Crystal  Symmetry  Case  Theory  Result
orthorhombic GeB2O4  No. 60  -  DFT (r2SCAN)  enthalpy of formation -2.1 eV/atom
orthorhombic Sr5O4Te  No. 65  -  DD-r²SCANH with spin-orbit coupling  computed band gap 3.9 eV
tetragonal Y2NbVO8  No. 82  -  GW (G0W0@r²SCAN)  computed band gap 5.0 eV
triclinic Ca2PbSnSi2O10  No. 2  -  DFT (r2SCAN)  shear modulus G 58 GPa; E 150 GPa
orthorhombic neodymium borate  No. 62  -  DFT (r2SCAN)  enthalpy of formation -3.3 eV/atom
trigonal MgPd3Te6  No. 162  -  DFT-PBEsol  magnetic moment per atom 0.0 μB per atom
orthorhombic Ba4Ti2O7(O2)  No. 51  -  r²SCAN+rVV10  atomic volume 15 Å³/atom
orthorhombic BaHoCuS3  No. 63  -  hybrid DFT (HSE06)  mass per unit volume 5.56 g cm⁻³; energy relative to competing phases -67 meV/atom
cubic Tl3SbTe3  No. 198  -  DD-r²SCANH with spin-orbit coupling  energy by which the lowest direct gap exceeds the band gap with the DD-r2SCANH functional 0.26 eV
orthorhombic Ti11Si5  No. 38  -  DFT (r2SCAN)  enthalpy of formation -0.6 eV/atom
monoclinic Ni11Pt2B12  No. 12  -  DFT (r2SCAN)  compression modulus 270 GPa
Ba2CaB2N4  Cmmm  (001) surface  r²SCAN+rVV10  ionization energy 3.6 eV